cubic Ca(111)/cubic BAs(111)A, fit 2
functional: r2SCAN+rVV10
remark: this method failed a lab check: work of separation
work of separation: 2.85 J m⁻²

Ir(001) coating on Sr-terminated SrZrO3(101)
functional: r2SCAN+rVV10
remark: this method failed a lab check: a work of adhesion's change between two substrates
work of separation: 1.48 J m⁻²
work of adhesion (capped at twice the metal surface energy): 1.48 J m⁻²
Young's contact angle: 126 °

rock-salt LiF(100)/sillenite Bi12GeO20(110)
functional: r2SCAN+rVV10
work of separation: 0.368 J m⁻²
closest atomic contact across the interface: 2.00 Å
interfacial dipole: -0.00220 eV

rhombohedral CdCl2(0001)/rhombohedral RbPrSe2(0001)
functional: r2SCAN+rVV10
work of separation: 0.160 J m⁻²
closest atomic contact across the interface: 3.24 Å
interfacial dipole: 1.75 eV